First-principles data

Task: estimate the DFT (PBEsol) result for Sn3Ge3N8 [R-3m] (+1.5% biaxial strain in the (0001) plane).
Answer: strain perpendicular to the (0001) plane -0.608 %